r²SCAN+U shifted to the HSE06 gap run on triclinic Sr6Fe5O15 (strontium iron oxide) in P1 finished: refractive index at 589 nm for light polarized at 40° to a = 2.14, principal refractive index at 589 nm (axis inclined 32° to c) = 2.22, refractive index at 589 nm for light polarized at 46° to b = 2.60